Simulation summary

We ran DFT-PBE on the (010) surface of GaAlSb2 (Cm) (4.4 Å film) and found that its surface energy σ is 0.4 J/m².
When the (0 1 0) face of beta-NaFeO2-type lithium indium diselenide (slab thickness = 12.6 Å) is calculated with DFT-r2SCAN, the surface energy σ is 0.4 J/m².
When the (11-20) face of wurtzite aluminum antimonide (slab thickness = 13.1 Å) is calculated with RPBE (remark: doubtful: it includes the strain energy of another functional's geometry), the surface energy σ is 0.4 J/m².
When the (11-20) face of Al5P3N2 (R3m, #160) (slab thickness = 7.2 Å) is calculated with PET-MAD-S 1.6 (machine-learned potential), the surface energy σ is 0.5 J/m².
We ran DFT-PBE on the (1 0 0) face of In2AlSb2As (Imm2, #44) (slab thickness = 6.6 Å) (remark: doubtful: it includes the strain energy of another functional's geometry) and found that its surface energy σ is 0.4 J/m².
We ran AM05 on the (0 0 1) face of SrPtSi (P213, #198) (slab thickness = 13.1 Å) (remark: doubtful: it includes the strain energy of another functional's geometry) and found that its surface energy σ is 1.3 J/m².
We ran PET-OMAD-S (machine-learned potential) on the (1 0 0) face of HfNbO4 (I-4m2, #119) (slab thickness = 4.0 Å) and found that its surface energy σ is 0.8 J/m².
When the (1 0 0) face of Ga2Al2P3Cl3 (C2, #5) (slab thickness = 20.5 Å) is calculated with DFT-PBEsol, the surface energy σ is 0.5 J/m².
We ran DFT-PBEsol on the (11-20) face of TaWMoP3 (P3m1, #156) (slab thickness = 8.1 Å) and found that its surface energy σ is 2.7 J/m².
When the (10-10) face of Al5InSb6 (P31m, #157) (slab thickness = 19.6 Å) is calculated with PBE+D4 (remark: doubtful: it includes the strain energy of another functional's geometry), the surface energy σ is 0.7 J/m².
When the (0 0 1) face of Ti2NbN3 (I4/mmm, #139) (slab thickness = 19.2 Å) is calculated with DFT (LDA), the surface energy σ is 1.8 J/m².
We ran AM05 on the (1 1 0) face of chalcopyrite magnesium silicon nitride (slab thickness = 8.1 Å) (remark: doubtful: it includes the strain energy of another functional's geometry) and found that its surface energy σ is 2.1 J/m².